BaAl4 (I4/mmm) | PBEsol | D(E) averaged from about 0.2 eV below to about 0.2 eV above E_F: 0.279 states/eV per atom | Voigt–Reuss–Hill shear modulus: 34.38 GPa | Hill-averaged Young's modulus: 85.55 GPa | C11: 92.68 GPa | C12: 30.86 GPa | C13: 35.52 GPa
Hg3Zn2Al (No. 65) | vdW-DF-C09 (remark: doubtful: it relaxed to a cell whose proportions differ from the given one's by over 8%) | D(E) averaged from about 0.2 eV below to about 0.2 eV above E_F: 0.279 states/eV per atom
Zr4AgZn (No. 123) | TPSS | D(E) averaged from about 0.2 eV below to about 0.2 eV above E_F: 0.849 states/eV per atom
TiRh2 (No. 65), biaxial ε_∥ = +0.5%, (001) plane | BLYP | D(E) averaged from about 0.2 eV below to about 0.2 eV above E_F: 0.756 states/eV per atom | E(ε) − E(0): 0.623 meV per atom | mean biaxial stress (tension positive): 1.201 GPa
Ga2SbN2As (No. 156) | LDA | D(E) averaged from about 0.2 eV below to about 0.2 eV above E_F: 0.153 states/eV per atom
La2PdZnAs2O2 (P-4m2), +0.8% uniaxial strain along [100] | r2SCAN | D(E) averaged from about 0.2 eV below to about 0.2 eV above E_F: 0.442 states/eV per atom
Cu3Rh4Ge2 (No. 164) | r2SCAN+rVV10 | D(E) averaged from about 0.2 eV below to about 0.2 eV above E_F: 0.671 states/eV per atom
NbPd (No. 129) | r2SCAN+SOC | D(E) averaged from about 0.2 eV below to about 0.2 eV above E_F: 0.745 states/eV per atom | average electron speed at the Fermi level: 3.774 10⁵ m/s
YGe2 (No. 191), constrained to the YSi2 lattice | MS2 | D(E) averaged from about 0.2 eV below to about 0.2 eV above E_F: 0.539 states/eV per atom | average electron speed at the Fermi level: 7.338 10⁵ m/s
NiCrF6 (No. 148) | PBEsol+SOC (remark: not the ground state) | D(E) averaged from about 0.2 eV below to about 0.2 eV above E_F: 0.842 states/eV per atom | max. atomic spin moment m_s: 2.076 Bohr magnetons | maximum on-site orbital magnetic moment (absolute value): 0.147 Bohr magnetons
Hf3TiCN3 (Pmmm) | r2SCAN | D(E) averaged from about 0.2 eV below to about 0.2 eV above E_F: 0.352 states/eV per atom | Voigt–Reuss–Hill shear modulus: 191.0 GPa | Hill-averaged Young's modulus: 465.4 GPa | Poisson's ratio (Hill): 0.219 | longitudinal wave speed c_L in a polycrystal: 6.735 km s⁻¹ | transverse sound velocity v_t of the polycrystalline aggregate: 4.042 km s⁻¹
LiO8 (No. 5) | HSE06 (remark: doubtful: the k-mesh, or the interpolation on it, may be too coarse) | D(E) averaged from about 0.2 eV below to about 0.2 eV above E_F: 0.200 states/eV per atom
NbIrZn (No. 189) | r2SCAN | D(E) averaged from about 0.2 eV below to about 0.2 eV above E_F: 0.763 states/eV per atom
W4MoAl (No. 123) | HSE06 | D(E) averaged from about 0.2 eV below to about 0.2 eV above E_F: 0.596 states/eV per atom | Voigt–Reuss–Hill shear modulus: 106.8 GPa | Hill-averaged Young's modulus: 283.9 GPa | C11: 397.0 GPa | C12: 210.7 GPa | C13: 215.8 GPa
ZrVGa (No. 129), constrained to the ZrVSi lattice | PBEsol | D(E) averaged from about 0.2 eV below to about 0.2 eV above E_F: 0.932 states/eV per atom
BaPdZn2 (R-3m) | SCAN | D(E) averaged from about 0.2 eV below to about 0.2 eV above E_F: 0.532 states/eV per atom | average electron speed at the Fermi level: 5.364 10⁵ m/s
Ni2PdSn (No. 194) | r2SCAN | D(E) averaged from about 0.2 eV below to about 0.2 eV above E_F: 0.617 states/eV per atom
HfTaNbC2 (No. 44), +2% (001) biaxial strain, out-of-plane dimension fixed | optB88-vdW | D(E) averaged from about 0.2 eV below to about 0.2 eV above E_F: 0.336 states/eV per atom
TaPd2 (No. 71), biaxial ε_∥ = +2.4%, (001) plane | optPBE-vdW (remark: doubtful: the average over energy may be far from the value at the Fermi level itself, and can even change the other way) | D(E) averaged from about 0.2 eV below to about 0.2 eV above E_F: 0.635 states/eV per atom
ScBiS2 (No. 15), uniaxial strain ∥ [010]: -2.4%, transverse dimensions constant | r2SCAN | D(E) averaged from about 0.2 eV below to about 0.2 eV above E_F: 0.117 states/eV per atom | E(ε) − E(0): 4.081 meV per atom | σ (uniaxial, tension positive): -2.365 GPa
ScZr2ZnCu2Al3 (Amm2) | HSEsol | D(E) averaged from about 0.2 eV below to about 0.2 eV above E_F: 0.234 states/eV per atom
Mg2Pt6C (No. 225) | r2SCAN | D(E) averaged from about 0.2 eV below to about 0.2 eV above E_F: 0.097 states/eV per atom
RuIr (No. 129), constrained to the RuNi lattice | HSE06 | D(E) averaged from about 0.2 eV below to about 0.2 eV above E_F: 0.621 states/eV per atom | average electron speed at the Fermi level: 8.728 10⁵ m/s
CaLaZn3In (No. 156), constrained to the BaLaZn3In lattice | PBEsol | D(E) averaged from about 0.2 eV below to about 0.2 eV above E_F: 0.718 states/eV per atom
TaVW4Mo2 (No. 115) | r2SCAN | D(E) averaged from about 0.2 eV below to about 0.2 eV above E_F: 0.396 states/eV per atom
Rh3Zn (No. 123), constrained to the Cu3Zn lattice | r2SCAN+SOC | D(E) averaged from about 0.2 eV below to about 0.2 eV above E_F: 0.945 states/eV per atom | average electron speed at the Fermi level: 3.610 10⁵ m/s
L12 Pt3In (No. 221), biaxial ε_∥ = +1.6%, (111) plane | PBEsol | D(E) averaged from about 0.2 eV below to about 0.2 eV above E_F: 0.750 states/eV per atom | average electron speed at the Fermi level: 3.912 10⁵ m/s | E(ε) − E(0): 8.445 meV per atom | mean biaxial stress (tension positive): 5.097 GPa
Ta4Mo (No. 166) | optB86b-vdW | D(E) averaged from about 0.2 eV below to about 0.2 eV above E_F: 1.078 states/eV per atom
TiRuAl4 (No. 65) | PBEsol | D(E) averaged from about 0.2 eV below to about 0.2 eV above E_F: 0.422 states/eV per atom | Voigt–Reuss–Hill shear modulus: 59.54 GPa | Hill-averaged Young's modulus: 151.0 GPa | Poisson's ratio (Hill): 0.268 | longitudinal wave speed c_L in a polycrystal: 6.910 km s⁻¹ | transverse sound velocity v_t of the polycrystalline aggregate: 3.889 km s⁻¹
Sb2AlP2As (No. 164) | optB86b-vdW (remark: doubtful: the k-mesh, or the interpolation on it, may be too coarse) | D(E) averaged from about 0.2 eV below to about 0.2 eV above E_F: 0.381 states/eV per atom
La2GaSn2Ge (No. 187) | vdW-DF2 | D(E) averaged from about 0.2 eV below to about 0.2 eV above E_F: 0.569 states/eV per atom
Pd3Au (No. 25) | PBEsol | D(E) averaged from about 0.2 eV below to about 0.2 eV above E_F: 1.708 states/eV per atom | orientationally averaged unscreened plasma frequency: 4.917 eV | mean ρ_0 × λ over crystal directions: 6.568 10⁻¹⁶ Ω m² | energy relative to the Pm-3m phase: 47.14 meV per atom